amorphous InGaZnO$_{4}$ cooled from the melt at 3 K/ps, Ga atom (bonded to 4 O; 3.82 Å from the defect) at an O vacancy (charge +2; the missing O was bonded to 3 In; nearest metals In at 2.3 Å, In at 2.6 Å, In at 2.7 Å, Ga at 2.8 Å and Ga at 3.1 Å) by DFT-r2SCAN (remark: such values missed their lab check; a learned potential made the glass; the sign means little, as η is near 1) => ⁷¹Ga quadrupolar coupling constant C_Q 14.6 MHz, asymmetry η$_{Q}$ of the quadrupole coupling tensor 0.92